DFT results

EuOBr(1 0 1) surface (space group P4/nmm, tetragonal), 10.6 Å film by PBEsol → surface formation energy 0.7 J/m2
Pb3SnS4(0 1 0) surface (space group P2_1/m, monoclinic), 4.1 Å film by r2SCAN → surface formation energy 0.2 J/m2
Cs2As2P (space group Fmmm, orthorhombic) by PBEsol+D3(BJ) → directionally averaged hole effective mass (harmonic mean) 0.488 m_0
LaSc2Ga4 (space group Immm), (100) surface, 4.1 Å film by PBEsol → density of states within about 0.2 eV of the Fermi energy 1.284 states/eV per atom
YCuO3 (space group Pnma, orthorhombic), calcium dopant on an yttrium site (Ca_Y), 1 in 8 by PBEsol → theoretical energy of the lowest unoccupied state relative to the highest occupied state 0.000 eV
Ta4Mn(1 0 1) surface (space group I4/m, tetragonal), 8.6 Å film by PBEsol → density of states within about 0.2 eV of the Fermi energy 0.986 states/eV per atom
MgAg2SnS4 (space group P-42m, tetragonal), arsenic dopant on a sulfur site (As_S), 1 in 16 by HISS → theoretical max. energy gap near EF 1.421 eV, theoretical energy of the lowest unoccupied state relative to the highest occupied state 1.421 eV, total spin magnetic moment of the cell 1 μB, maximum local spin moment 0.392 μB
RhAsP (space group P1, triclinic), neutral hydrogen in an interstitial position (H_i), 36-atom cell, from the pure elements by r2SCAN+SOC (remark: doubtful: it includes the strain energy of another functional's geometry) → formation energy 1.1 eV
Zn4SSePoTe (space group I-4, tetragonal) by r2SCAN → mean atomic volume 25 Å³ per atom
Ba2Cu4SnSb3 (space group P-4m2, tetragonal) by r2SCAN+D3(BJ)-ATM → density of states within about 0.4 eV of the Fermi energy 0.319 states/eV per atom
In3Al2N3As2 (space group Cm, monoclinic), neutral indium-site vacancy (V_In) (site 2 of 3), 30-atom cell, from the pure elements by r2SCAN+SOC (remark: doubtful: it includes the strain energy of another functional's geometry) → formation energy 4.1 eV
ScAuCuGa (space group F-43m, cubic) by HSE06 (remark: doubtful: it includes the strain energy of another functional's geometry) → ΔHf -0.6 eV/atom
FeAl2Cd4 (space group C2/m) by r2SCAN → mean atomic volume 19 Å³ per atom
KH2N (space group P21212), (010) surface, 10.5 Å film by PBEsol+D3(BJ) (remark: doubtful: it includes the strain energy of another functional's geometry) → surface formation energy 0.3 J/m2
Ti3VRh4 (space group I4/mmm, tetragonal) by r2SCAN → density of states within about 0.4 eV of the Fermi energy 0.943 states/eV per atom, degree of spin polarisation around EF 18.95 %, maximum local spin moment 1.856 μB
V8Zn (space group I4/mmm, tetragonal) by r2SCAN → cell length a 8.825 Å, cell parameter along the c axis 3.082 Å